DFT results

Crystal & Case & Method & Remark & ΔE$_B$(O 1s, initial state) with respect to the pristine-film O average [eV] & Initial-state O 1s core-level binding energy shift relative to the same atom in the defect-free structure [eV] \\
\hline
amorphous InGaZnO$_4$ with a low mass density of 4.75 g cm⁻³ & O atom (bonded to 1 Ga and 2 Zn; 2.69 Å from the defect) at an O vacancy holding one H (charge +1; as H on metal; the missing O was bonded to 2 In and 1 Ga; nearest metals Ga at 1.9 Å, In at 2.4 Å, In at 2.9 Å, Zn at 3.3 Å and Zn at 4.0 Å) & r²SCAN & not checked against measurements; a learned potential made the glass; without the cell's charged background, about 0.2 eV higher per unit of positive charge; with the core hole its sign may differ & -0.51 & -0.39 \\